{"formula": "double perovskite La2LiO6Ru", "case": "+2.4% (001) biaxial strain", "xc": "PBEsol+DMFT", "largest long-lived d-shell local moment in the paramagnetic state [μB]": 2.343, "largest instantaneous d-shell magnetic moment [μB]": 2.662}
{"formula": "open-framework silicon (Si24)", "sg": "Cmcm, No. 63", "case": "uniaxial strain ∥ [001]: -0.8%", "xc": "DFT (PBEsol)", "reciprocal of the direction-averaged inverse hole effective mass [m_e]": 0.296, "strain energy per atom [meV per atom]": 0.542, "uniaxial stress (tension positive) [GPa]": -0.989, "measured": "unstrained Si (Fd-3m): hole mass = 0.5 m_e (density-of-states)"}
{"formula": "C3H5AuClN", "sg": "P21/m", "xc": "rVV10", "Hill shear modulus [GPa]": 4.43, "Young's modulus E in the Hill approximation [GPa]": 11.95, "ν_VRH": 0.348}
{"formula": "C5Si2Ta2W", "sg": "R3m, No. 160", "case": "cell parameters taken from WTi2Si2C5", "xc": "DFT (PBEsol)", "DOS near EF (about ±0.2 eV) [states/eV per atom]": 0.381}
{"formula": "anatase-type zirconia", "sg": "I41/amd, No. 141", "xc": "hybrid DFT (HSE06)", "calculated electronic band gap [eV]": 5.6, "measured": "ZrO2 (phase not stated): band gap = 5.8 eV (gate oxide)"}
{"formula": "AgI4Li3", "sg": "Amm2, No. 38", "xc": "DFT-LDA", "remark": "doubtful: it includes the strain energy of another functional's geometry", "energy relative to the ordered I-42m structure [meV per atom]": -0.285}
{"formula": "CaGe2IrV", "sg": "I-4m2, No. 119", "xc": "DFT (PBEsol)", "cell volume per atom [Å³/atom]": 18}
{"formula": "Ag3Br5K2", "sg": "C2/m, No. 12", "xc": "DD-r2SCANH", "calculated electronic band gap [eV]": 4.2}
{"formula": "Bi2P2ScTi3", "sg": "P3m1, No. 156", "case": "P3m1 atomic arrangement with 24% mixed pairs", "xc": "rMS-RPBEl", "calculated electronic band gap [eV]": 0.0}
{"formula": "Al2CoIr2MnTi2", "sg": "P-4m2, No. 115", "xc": "PBEsol+SOC", "net magnetization [μB per atom]": 0.0}
{"formula": "Fe4NiPt3", "sg": "Pmmm, No. 47", "xc": "v2-sregTM", "DOS near EF (about ±0.2 eV) [states/eV per atom]": 0.643, "spin polarization ratio near the Fermi energy [%]": -47.96, "maximum local spin moment [μB]": 3.007}
{"formula": "CrPtF6", "sg": "P-31c", "xc": "DFT (PBEsol)", "net magnetization [μB per atom]": 0.5}
{"formula": "S7Sn4Te", "sg": "P3m1, No. 156", "case": "+1.5% (0001) biaxial strain", "xc": "r2SCAN+D3(BJ)", "out-of-plane strain normal to (0001) [%]": -1.362}
{"formula": "Hf2CoAl3", "sg": "P63/mmc", "xc": "DFT (PBEsol)", "formation enthalpy [eV atom⁻¹]": -0.5}
{"formula": "Se4Te2VW2", "sg": "P3m1, No. 156", "xc": "hybrid DFT (HSE06)", "remark": "doubtful", "calculated electronic band gap [eV]": 0.4}
{"formula": "Pd5SeY", "sg": "P4/mmm, No. 123", "case": "uniaxially strained by +3% along [001], zero transverse strain", "xc": "DFT (PBEsol)", "optical reflectance for 589 nm light [%]": 54.51, "n(589 nm)": 3.314, "extinction coefficient at 589 nm": 3.245, "n(193 nm)": 1.472, "extinction coefficient at 193 nm": 1.749}
{"formula": "InB3N4", "sg": "Amm2", "xc": "DFT (r2SCAN)", "reciprocal of the direction-averaged inverse hole effective mass [m_e]": 0.599}
{"formula": "GeSrTe2", "sg": "P4/mmm, No. 123", "case": "cell parameters taken from CaGeTe2", "xc": "DFT-LDA", "remark": "doubtful", "reciprocal of the direction-averaged inverse hole effective mass [m_e]": 0.127}
{"formula": "FeO5TeV2", "sg": "Cm, No. 8", "xc": "vdW-DF2", "remark": "doubtful: it includes the strain energy of another functional's geometry", "formation enthalpy [eV atom⁻¹]": -1.8}
{"formula": "Fe4NiPt4", "sg": "I4/mmm, No. 139", "case": "P = 8 GPa", "xc": "DFT (PBEsol)", "DOS near EF (about ±0.2 eV) [states/eV per atom]": 1.036, "spin polarization ratio near the Fermi energy [%]": -43.22, "maximum local spin moment [μB]": 2.800}
{"formula": "AlAs2In4P3", "sg": "Imm2, No. 44", "xc": "MS0", "reciprocal of the direction-averaged inverse hole effective mass [m_e]": 0.332}
{"formula": "lutetium bismuthide", "sg": "Pm-3m, No. 221", "xc": "SCAN", "cell volume per atom [Å³/atom]": 27}
{"formula": "AsCuN2", "sg": "I-42d, No. 122", "xc": "PBEsol+D3", "lowest zone-center optical phonon frequency (negative if imaginary) [cm⁻¹]": 83.46}
{"formula": "Hg2S2Se3Zn3", "sg": "Imm2, No. 44", "xc": "hybrid DFT (HSE06)", "electron band mass [m_e]": 0.11}
{"formula": "CeRbS2", "sg": "R-3m, No. 166", "case": "+6.75% [11-20]/[0001] shear strain", "xc": "r2SCAN+SOC", "net magnetization [μB per atom]": 0.2}
{"formula": "Ag2GeSe2Te2Zn", "sg": "C2, No. 5", "xc": "mBJ", "electron band mass [m_e]": 0.13}
{"formula": "BiMoN3", "sg": "Ama2", "case": "+2% uniaxial strain along [100]", "xc": "SCAN", "calculated electronic band gap [eV]": 0.8}
{"formula": "YAuOS", "sg": "Cmme", "xc": "DFT (PBEsol)", "cell volume per atom [Å³/atom]": 17}
{"formula": "nickel germanide", "sg": "P63/mmc, No. 194", "xc": "TASK", "optical reflectance for 589 nm light [%]": 51.16, "n(589 nm)": 2.606, "extinction coefficient at 589 nm": 2.888, "n(193 nm)": 1.172, "extinction coefficient at 193 nm": 2.219}
{"formula": "GdAsSO2", "sg": "Cm", "xc": "SevenNet-l3i5 (machine-learned potential)", "cell volume per atom [Å³/atom]": 18}
{"formula": "AlB2N3", "sg": "P-3m1", "xc": "hybrid DFT (HSE06)", "calculated electronic band gap [eV]": 1.4}
{"formula": "Mg3VRh4", "sg": "R-3m", "xc": "vdW-DF3-opt1", "remark": "doubtful: it includes the strain energy of another functional's geometry", "formation enthalpy [eV atom⁻¹]": -0.5}